crystal; symmetry; case; method; density of states within about 0.2 eV of the Fermi energy [states/eV per atom]
W2Mo3; C2/m, #12; lattice parameters set to Nb2Mo3 values; rev-vdW-DF2; 0.561
KZn4Bi3; P4/mmm; -; WC; 0.162